First-principles data

ordered Sr0.5Ca0.5RuO3 (Amm2, orthorhombic)
functional: PBE
density of states within about 0.4 eV of the Fermi level: 0.672 states/eV per atom

Si3H, neutral hydrogen vacancy in a sheet, 32-atom cell
functional: LDA
electron affinity: 4.61 eV

ordered GaP0.5As0.5 (P-4m2, tetragonal), (100) surface plane, 17.7 Å film
functional: HSE06@PBE
ionization potential: 5.42 eV

HfVS4 (C2/m), sheet, 1 layer
functional: PBE+D3(BJ)
density of states within about 0.2 eV of the Fermi level: 0.459 states/eV per atom
spin polarisation near the Fermi level: 89.70 %
largest spin moment on one atom: 0.961 μB